Calculated properties

Task: estimate the DFT-PBEsol result for MgSc$_2$Ni in P4/mmm, tetragonal.
Answer: bulk modulus 65 GPa

Q: What does DFT-HSE06 give for a neutral fluorine vacancy (site 1 of 2) in PbGe$_2$F$_6$ in C2/m, monoclinic (36-atom simulation cell, with respect to the elemental phases) (remark: doubtful: it includes the strain energy of another functional's geometry)?
A: The formation energy is 4.7 eV.

Task: estimate the DFT-r2SCAN result for germanium-site cadmium in L12 Ni$_3$Ge (sublattice concentration 1/8).
Answer: lattice constant a 3.552 Å, mean distance from the doped site to its 12 nearest neighbours 2.581 Å and change in volume per atom 1.676 %

Q: What does AM05 give for monoclinic Li₂Al₂SeTe₃ in No. 5?
A: The electron effective mass is 0.35 electron masses.

Task: estimate the HSE12 result for Co$_2$CdSi in Cmmm, orthorhombic.
Answer: theoretical band gap 0.0 eV

Q: What does DFT-HSE06 give for a (110) film of CdSiSb2 (about 9 Å thick (on the ordered crystal's own axes))?
A: The theoretical band gap is 0.7 eV.

Q: What does DFT-r2SCAN give for aluminum-site cadmium in Sr$_3$AlO$_4$F in I4/mcm, tetragonal (sublattice concentration 1/4)?
A: The theoretical widest gap near the Fermi level is 3.865 eV and the theoretical gap between filled and empty levels is 0.253 eV.

Q: What does DFT (LDA) give for MnCoB$_2$ in Pmc2$_1$, orthorhombic?
A: The density of states within about 0.4 eV of the Fermi level is 0.837 states/eV per atom, the spin polarisation near the Fermi level is -16.40 % and the largest spin moment on one atom is 1.390 μB.

Q: What does rev-vdW-DF2 give for a neutral molybdenum vacancy (next to 3 S and 3 Se) in ordered TiMoS$_{2.5}$Se$_{1.5}$ in P3m1, trigonal (36-atom simulation cell, with respect to the elemental phases)?
A: The formation energy is 5.6 eV.

Q: What does rVV10 give for an ultrathin sheet of Ca$_2$MnI$_6$ in P-31m, trigonal (2L)?
A: The magnetic moment is 0.6 μB per atom.

Q: What does DFT-PBEsol give for Fr$_2$NiH$_4$ in I4/mmm, tetragonal?
A: The formation energy is -0.2 eV per atom.

Q: What does optPBE-vdW give for SrAuAs (11-20) in P-6m2, hexagonal (4.4 Å thick layer) (remark: doubtful: it includes the strain energy of another functional's geometry)?
A: The surface energy is 0.8 J/m².